Computed values

According to GW (G₀W₀@r2SCAN), Zn$_5$TeSe$_4$ (I$\bar{4}$m2, no. 119) has a calculated smallest direct gap of 2.36 eV, a spectral weight of the quasiparticle peak at the VBM of 0.78, a quasi-particle pole strength at the conduction band bottom of 0.81, a calculated band-gap energy (incl. SOC) of 2.16 eV and a calculated minimum direct band gap with spin-orbit coupling of 2.16 eV.

At the r2SCAN+rVV10 level, Rb$_3$AgI$_2$ (I4/mmm, no. 139) shows an ab-plane hole mass of 2.5 mₑ.